Calculated properties

According to CCSD(T)//ωB97X-D3(BJ), the gas-phase ion-pair formation e⁻ + ScCl2(NEtMe) → ScCl(NEtMe)⁺ + Cl⁻ + e⁻ (remark: not checked against measurements) has a minimum energy thermochemically required for the reaction at 0 K of 7.59 eV.
According to r²SCAN-D4//ωB97X-D3(BJ), the gas-phase dissociative electron attachment e⁻ + PtCl2(cod) → PtCl2⁻ + cod (cod: 1,5-cyclooctadiene) (remark: not checked against measurements) has a minimum energy thermochemically required for the reaction at 0 K of 0.15 eV.
According to ωB97M-V//ωB97X-D3(BJ), the gas-phase ion-pair formation e⁻ + MnCp(CO)(PF3) → MnCp(PF3)⁻ + CO⁺ + e⁻ (remark: not checked against measurements; a ground state's spin is unsure; spin-contaminated) has a minimum energy thermochemically required for the reaction at 0 K of 14.39 eV.
According to ωB97M-V//ωB97X-D3(BJ), the electron-induced heterolysis Mn(SiH3)(CO)4 → Mn(CO)4⁺ + SiH3⁻ in the gas phase (remark: not checked against measurements; far from the other functionals; a ground state's spin is unsure) has a minimum energy thermochemically required for the reaction at 0 K of 7.68 eV.
According to PBE0-D3(BJ)//ωB97X-D3(BJ), the gas-phase dissociative electron attachment e⁻ + PtMe3(NH2) → PtMe2(NH2) + CH3⁻ (remark: not checked against measurements) has a minimum energy thermochemically required for the reaction at 0 K of 2.00 eV.
According to r²SCAN-D4//ωB97X-D3(BJ), the gas-phase dissociative electron attachment e⁻ + Nb(O)Et3 → NbEt3⁻ (rearranged) + O (remark: not checked against measurements) has a minimum energy thermochemically required for the reaction at 0 K of 7.39 eV.
At the r²SCAN-D4//ωB97X-D3(BJ) level, the gas-phase dissociative ionization e⁻ + CrO2H(NMe2) → CrO2H⁺ (rearranged) + NMe2 + 2 e⁻ (remark: not checked against measurements; the double hybrid and the other functionals disagree) shows a minimum energy thermochemically required for the reaction at 0 K of 11.18 eV.
At the B2GP-PLYP-D3(BJ)//ωB97X-D3(BJ) level, the gas-phase dissociative electron attachment e⁻ + TeCl(OtBu) → TeCl⁻ + OtBu (remark: not checked against measurements) shows a minimum energy thermochemically required for the reaction at 0 K of 0.12 eV.
At the PBE0-D3(BJ)//ωB97X-D3(BJ) level, the gas-phase dissociative ionization e⁻ + SeH(hmds) → Se(hmds)⁺ + H + 2 e⁻ (hmds: bis(trimethylsilyl)amido) (remark: not checked against measurements; a ground state's spin is unsure) shows a minimum energy thermochemically required for the reaction at 0 K of 10.02 eV.
At the r²SCAN-D4//ωB97X-D3(BJ) level, the gas-phase dissociative ionization e⁻ + Ni(allyl)(hfac) → Ni(hfac)⁺ + allyl + 2 e⁻ (hfac: hexafluoroacetylacetonato) (remark: not checked against measurements) shows a minimum energy thermochemically required for the reaction at 0 K of 11.09 eV.
According to CCSD(T)//ωB97X-D3(BJ), the gas-phase dissociative electron attachment e⁻ + Al(NMe2)3 → Al(NMe2)2⁻ + NMe2 (remark: not checked against measurements) has a minimum energy thermochemically required for the reaction at 0 K of 2.80 eV.
At the ωB97M-V//ωB97X-D3(BJ) level, the gas-phase ion-pair formation e⁻ + Nb(iPr)Cl4 → NbCl4⁻ + iPr⁺ + e⁻ (remark: not checked against measurements; far from the other functionals) shows a minimum energy thermochemically required for the reaction at 0 K of 5.88 eV.
At the r²SCAN-D4//ωB97X-D3(BJ) level, the gas-phase dissociative electron attachment e⁻ + CoEt(CO)4 → Co(CO)4 + C2H5⁻ (remark: not checked against measurements; the double hybrid and the other functionals disagree) shows a minimum energy thermochemically required for the reaction at 0 K of 1.99 eV.
According to PBE0-D3(BJ)//ωB97X-D3(BJ), the gas-phase dissociative ionization e⁻ + Ti(NCO)(NMe2)3 → Ti(NMe2)3⁺ + NCO + 2 e⁻ (remark: not checked against measurements) has a minimum energy thermochemically required for the reaction at 0 K of 10.50 eV.
According to ωB97M-V//ωB97X-D3(BJ), the gas-phase dissociative electron attachment e⁻ + MgCp(OSiMe3) → MgCp + OSiMe3⁻ (remark: not checked against measurements) has a minimum energy thermochemically required for the reaction at 0 K of 2.16 eV.
According to r²SCAN-D4//ωB97X-D3(BJ), the gas-phase dissociative ionization e⁻ + La(SiMe3)Cl2 → La(SiMe3)Cl⁺ (rearranged) + Cl + 2 e⁻ (remark: not checked against measurements) has a minimum energy thermochemically required for the reaction at 0 K of 10.56 eV.